First-principles data

## Σ15 (5-12)[11-2] symmetric tilt grain boundary in bcc Nb
DFT-r2SCAN results
remark: this method missed its lab check
interfacial energy of the grain boundary: 1.251 J/m²
excess volume per unit area: 0.19 Å

## Σ61 (954)[-111] symmetric tilt grain boundary in fcc Al
RPBE results
remark: the same calculation in r2SCAN missed its lab check
specific grain boundary energy: 0.466 J/m²